DFT results

| Crystal | Symmetry | Case | Method | Remark | Result |
|---|---|---|---|---|---|
| titanium nitride (TiN) | Fm-3m, cubic | uniaxial tension along [100] superimposed on a constant hydrostatic pressure of 8 GPa, other stress components relaxed, stress and strain relative to the hydrostatic state | r2SCAN | - | minimum eigenvalue of the acoustic tensor at 7.5% tensile strain 129.5 GPa |
| the gas-phase ion-pair formation e⁻ + ScCl3(AsH3) → ScCl2(AsH3)⁺ + Cl⁻ + e⁻ | - | - | B2GP-PLYP-D3(BJ)//ωB97X-D3(BJ) | not checked against measurements | thermochemical threshold Eth(0 K) 8.08 eV |
| bare rutile SnO2(110) | - | surface O atom (bonded to 2 Sn, and to Hf of the adsorbate; 0.1 Å below the adsorbate-free surface's top heavy atom; one of 2 alike) beside the adsorbed product of the step HfCl4 → HfCl3* + Cl*, coverage 0.78 per nm² | PBEsol ΔSCF on r2SCAN+rVV10 geometries | its lab check passed, but had no case like this; the product may have lower forms | O 1s core-electron binding energy (CEBE) from the adsorbate-free substrate's vacuum level on a scale anchored to one measured line 536.88 eV; O 1s binding energy shift relative to the substrate peak 0.05 eV |
| costibite (cobalt antimony sulfide) | - | structure optimized with r2SCAN, axes chosen so that c > b > a | r2SCAN | its Fermi surface is small, so slight doping could change this greatly; it has a gap, or nearly one, in some functional, so may be no metal | (ρ₀λ)_a, constant mean free path 426 ×10⁻¹⁶ Ω m²; b-axis ρ₀λ figure of merit in the constant-mean-free-path approximation 671 ×10⁻¹⁶ Ω m²; ρ₀λ product along c (constant mean free path approximation) 562 ×10⁻¹⁶ Ω m²; resistivity times electron mean free path (same λ for all states, from the directional mean of the conductivity) 534 ×10⁻¹⁶ Ω m² |